Computed values

1. GeSi₂O₆ (C2): LDA lattice constant a 8.520 Å, lattice constant b 4.849 Å, lattice constant c 5.449 Å, density 3.316 g/cm³, mean distance to the nearest neighbour 1.631 Å, β of the conventional cell 90.62 °
2. AlBNP (Pmm2): rev-vdW-DF2 volume 16 Å³ per atom